1. Al1 In1 Sb2 [P-4m2], -1% (110) biaxial strain: PBE hole effective mass (harmonic mean over directions) 0.090 m₀
2. α-Si3N4 [P31c], +1% biaxial strain in the (0001) plane, other dimensions held: PBEsol (remark: doubtful) hole effective mass (harmonic mean over directions) 1.351 m₀
3. Ag2 Al1 Ga1 Se4 [I-4]: PBEsol hole effective mass (harmonic mean over directions) 0.221 m₀, G_VRH 18.33 GPa, polycrystalline Young's modulus (Hill) 50.00 GPa, C11 79.91 GPa, C12 54.38 GPa
4. Pb3 S1 Te2 [I4/mmm], +0.8% (001) biaxial strain: LDA (remark: doubtful) hole effective mass (harmonic mean over directions) 0.123 m₀
5. rutile titanium dioxide [P42/mnm], applied [110]–[001] shear of +5.4%: vdW-DF hole effective mass (harmonic mean over directions) 3.522 m₀, strain-induced change in total energy 11.20 meV/atom, shearing stress 6.068 GPa; vs measured: unstrained TiO2 (anatase, I41/amd): hole mass = 0.8 m_e (298 K)
6. InGaSe2, sheet, on the lattice of InGaS2: r2SCAN hole effective mass (harmonic mean over directions) 0.293 m₀
7. Ag1 Cr2 K3 O8 [P-3m1], at the lattice parameters of K3NaCr2O8: PBEsol (remark: doubtful) hole effective mass (harmonic mean over directions) 5.359 m₀
8. Al1 Ga1 In6 N8 [P3m1], -4.5% axial strain in the [0001] direction: PBE+D4 hole effective mass (harmonic mean over directions) 0.211 m₀
9. Li4 O6 Ta1 Y1 [C2], +2.4% axial strain in the [100] direction: PBEsol hole effective mass (harmonic mean over directions) 1.614 m₀, strain-induced change in total energy 1.355 meV/atom, tension-positive uniaxial stress 1.985 GPa
10. Cs2 O8 Rb1 Ta1 [I-42m], +2% (001) biaxial strain: LDA (remark: doubtful) hole effective mass (harmonic mean over directions) 5.397 m₀
11. Hf2 O5 Se2 Y2 [I4/mmm], pressure: 4 GPa: r2SCAN+rVV10 hole effective mass (harmonic mean over directions) 0.552 m₀
12. Mo1 S1 Te3 W1 [P3m1], -2% axial strain in the [11-20] direction: LDA (remark: doubtful) hole effective mass (harmonic mean over directions) 1.295 m₀
13. Se1 Te2 Zn3 [P3m1]: r2SCAN+rVV10 hole effective mass (harmonic mean over directions) 0.295 m₀
14. Al1 Ga1 O6 Sc2 [P-6m2], -1.6% axial strain in the [0001] direction: PBE hole effective mass (harmonic mean over directions) 1.093 m₀
15. PbHfO3 [I4/m]: MS2 hole effective mass (harmonic mean over directions) 1.190 m₀
16. Ba2PbHf3O9 [P4/mmm], at 5 GPa: LAK (remark: doubtful) hole effective mass (harmonic mean over directions) 1.601 m₀
17. Al1 Cr2 Sb1 Se6 [R3]: rSCAN hole effective mass (harmonic mean over directions) 0.961 m₀, maximum site-projected spin moment 3.095 Bohr magnetons
18. tetragonal strontium titanate, -3% biaxial strain in (001), no Poisson relaxation: PBE (remark: doubtful) hole effective mass (harmonic mean over directions) 1.675 m₀
19. silica (SiO2) [Ima2], +1.5% (001) biaxial strain: r2SCAN (remark: doubtful) hole effective mass (harmonic mean over directions) 4.211 m₀
20. α-GaPO4 [P3121], -1% biaxial strain in the (0001) plane: PBE (remark: doubtful) hole effective mass (harmonic mean over directions) 8.166 m₀
21. lead zirconate (PbZrO3) [Pnma], +1% axial strain in the [010] direction: PBE (remark: doubtful) hole effective mass (harmonic mean over directions) 0.836 m₀
22. aluminum monosulfide (AlS) [P63mc]: PBEsol+D3(BJ) hole effective mass (harmonic mean over directions) 0.586 m₀
23. Mn2 O4 Sr1 [Fddd], at the lattice parameters of CaMn2O4: WC hole effective mass (harmonic mean over directions) 1.821 m₀, maximum site-projected spin moment 3.508 Bohr magnetons
24. zinc-blende ZnSe [F-43m]: rev-vdW-DF2 hole effective mass (harmonic mean over directions) 0.211 m₀; vs measured: hole mass = 0.6 m_e (zincblende)
25. orthorhombic calcium chloride [Pnnm]: PBEsol+D3(BJ) hole effective mass (harmonic mean over directions) 1.146 m₀
26. Al1 Ga2 In1 O6 [R3]: PBEsol (remark: doubtful) hole effective mass (harmonic mean over directions) 1.674 m₀
27. F5 Mg1 Sb1 [P21/c], +1.6% (010) biaxial strain: PBE (remark: doubtful) hole effective mass (harmonic mean over directions) 3.193 m₀
28. Al1 Ga1 In1 P3 [Cm], -1.6% (100) biaxial strain: PBEsol hole effective mass (harmonic mean over directions) 0.263 m₀, strain-induced change in total energy 5.750 meV/atom, mean in-plane stress σ_∥ (positive = tensile) -2.608 GPa
29. Al3B4N7 [Cm], at 2 GPa: GLLB-SC hole effective mass (harmonic mean over directions) 1.529 m₀
30. demicheleite-(Cl) (BiSCl) [Pnma], +0.5% biaxial strain in the (001) plane: PBE+D3(BJ) hole effective mass (harmonic mean over directions) 0.752 m₀, strain-induced change in total energy 0.132 meV/atom, mean in-plane stress σ_∥ (positive = tensile) 0.184 GPa
31. Bi1 Li1 O6 Ti2 [R3], +2% biaxial strain in (0001), no Poisson relaxation: r2SCAN+SOC hole effective mass (harmonic mean over directions) 2.973 m₀, strain-induced change in total energy 7.871 meV/atom, mean in-plane stress σ_∥ (positive = tensile) 5.237 GPa
32. Cd1 Mg1 O8 W2 [P2], at the lattice parameters of MgZnW2O8: TPSS (remark: doubtful) hole effective mass (harmonic mean over directions) 1.558 m₀